We ran r²SCAN+rVV10 on initially bare Pd(111), after adsorbing 5.1 O per nm² (0.79 nm² cell) (remark: a rebuilt layer, which a real surface needn't reach; its electronic state is in doubt; r2SCAN+rVV10's magnetism here may be an artefact) and found that its mean QTAIM (Bader) atomic charge in the starting surface, surface Pd subsequently bonded to 1 added O is -0.03 e, its final-state mean Bader charge of surface palladium bonded to 1 added O is 0.24 e, its mean Pd–Pd back-bond length before modification, for back bonds that stay intact, surface Pd bonded to 1 of the added O is 2.753 Å and its mean Pd–Pd back-bond length after modification, intact back bonds of surface Pd bonded to 1 added O is 2.737 Å.
We ran r²SCAN+rVV10 on OH-terminated Si(111) (one OH per top Si) with 5.2 OH per nm² replaced by Cl (1.15 nm^2 surface supercell) and found that its mean QTAIM (Bader) atomic charge in the starting surface, surface Si subsequently bonded to 1 added Cl is 0.88 e, its final-state mean Bader charge of surface silicon bonded to 1 added Cl is 0.64 e, its mean Si–Si back-bond length before modification, for back bonds that stay intact, surface Si bonded to 1 of the added Cl is 2.351 Å and its mean Si–Si back-bond length after modification, intact back bonds of surface Si bonded to 1 added Cl is 2.347 Å.
We ran r²SCAN+rVV10 on initially bare HfN(100), after adsorbing 14.7 F per nm² (0.81 nm² cell) (remark: a rebuilt layer, which a real surface needn't reach; r2SCAN+rVV10's magnetism here may be an artefact) and found that its mean QTAIM (Bader) atomic charge in the starting surface, surface Hf subsequently bonded to 1 added F is 2.04 e, its final-state mean Bader charge of surface hafnium bonded to 1 added F is 2.47 e, its average backbond length to N before the modification for surface Hf bound to 1 of the added F (intact backbonds only) is 2.238 Å and its mean Hf–N back-bond length after modification, intact back bonds of surface Hf bonded to 1 added F is 2.248 Å.
We ran r²SCAN+rVV10 on mixed H/Cl-terminated Ge(100)-(2×1), made from the one-H-per-dimer-atom surface by replacing 4.7 H per nm² with Cl (1.28 nm^2 surface supercell) and found that its mean QTAIM (Bader) atomic charge in the starting surface, surface Ge subsequently bonded to 1 added Cl is 0.31 e, its final-state mean Bader charge of surface germanium bonded to 1 added Cl is 0.50 e, its mean Ge–Ge back-bond length before modification, for back bonds that stay intact, surface Ge bonded to 1 of the added Cl is 2.463 Å and its mean Ge–Ge back-bond length after modification, intact back bonds of surface Ge bonded to 1 added Cl is 2.471 Å.
We ran r²SCAN+rVV10 on the TiN(100) surface carrying 8.4 adsorbed sulfur atoms per nm², with no adsorbates beforehand (0.71 nm^2 surface supercell) (remark: a rebuilt layer, which a real surface needn't reach; the slab may be too thin) and found that its mean QTAIM (Bader) atomic charge in the starting surface, surface Ti subsequently bonded to 1 added S is 1.84 e, its final-state mean Bader charge of surface titanium bonded to 1 added S is 2.02 e, its average backbond length to N before the modification for surface Ti bound to 1 of the added S (intact backbonds only) is 2.092 Å and its mean Ti–N back-bond length after modification, intact back bonds of surface Ti bonded to 1 added S is 2.110 Å.
We ran r²SCAN+rVV10 on iridium (100) surface, bare before adsorption, with 10.2 × 10¹⁴ F atoms/cm² adsorbed (1.18 nm^2 surface supercell) and found that its mean QTAIM (Bader) atomic charge in the starting surface, surface Ir subsequently bonded to 1 added F is -0.06 e, its final-state mean Bader charge of surface iridium bonded to 1 added F is 0.28 e, its mean Ir–Ir back-bond length before modification, for back bonds that stay intact, surface Ir bonded to 1 of the added F is 2.673 Å and its mean Ir–Ir back-bond length after modification, intact back bonds of surface Ir bonded to 1 added F is 2.669 Å.
We ran r²SCAN+rVV10 on GaN(10-10) passivated by one NH2 on each outermost Ga and one H on each outermost N, after replacing 2.0 NH2 per nm² by Br (0.99 nm^2 surface supercell) and found that its mean QTAIM (Bader) atomic charge in the starting surface, surface Ga subsequently bonded to 1 added Br is 1.69 e, its final-state mean Bader charge of surface gallium bonded to 1 added Br is 1.62 e, its average backbond length to N before the modification for surface Ga bound to 1 of the added Br (intact backbonds only) is 1.954 Å and its mean Ga–N back-bond length after modification, intact back bonds of surface Ga bonded to 1 added Br is 1.929 Å.
When initially bare Si-Co-Si-trilayer-terminated CoSi2(111) after adsorption of 8.2 I per nm² (1.10 nm^2 surface supercell) is calculated with r²SCAN+rVV10, the mean QTAIM (Bader) atomic charge in the starting surface, surface Co subsequently bonded to 1 added I is -1.02 e, the final-state mean Bader charge of surface cobalt bonded to 1 added I is -1.03 e, the average backbond length to Si before the modification for surface Co bound to 1 of the added I (intact backbonds only) is 2.287 Å and the mean Co–Si back-bond length after modification, intact back bonds of surface Co bonded to 1 added I is 2.285 Å.